Computed values

According to ωB97M-V/SMD//B3LYP-D4 with no outer waters, [Au(SO4)2]³⁻(aq) (linear, singlet, ligand bound by 2 sulfuryl O; ligand, in any protonation state: sulfate) has an IAO charge on Au of 0.51 e and an IAO fragment charge averaged over the SO4 ligands of -1.75 e.